First-principles data

SevenNet-0 (machine-learned potential) gives Br_Te in Y5Ni2Te [Fmmm] (1 in 4) a ΔE_sub of 1.1 eV.

r2SCAN+SOC gives La2IrRhB2N2 (001) [P-4m2] (7.5 Å film) a work function of 1.9 eV.

DFT (PBEsol) predicts that AgCu2 [I4/mmm] has an E_f of 0.1 eV/atom.

HSE06+D3 gives a free-standing 2D crystal of Bi3Sb3S4Te5 [P1] (2 layers) a theoretical band gap of 0.7 eV.

MACE-MPA-0 (machine-learned potential) gives Ta2Pd [Fmmm] (remark: without LO-TO splitting) a top zone-centre optical mode of 142 1/cm.

r2SCAN+D3(BJ) predicts that Sn_Sb in BiSbAs2 [R3m] (1 in 7) has a DOS near EF (about ±0.4 eV) of 0.162 states/eV per atom.

r2SCAN+SOC gives Sr2Au2Bi [P4/mbm] a theoretical band gap of 0.0 eV.

r2SCAN meta-GGA gives Sr4PbS5 [I4/m] (remark: doubtful) a conduction-band effective mass of 0.46 m_0.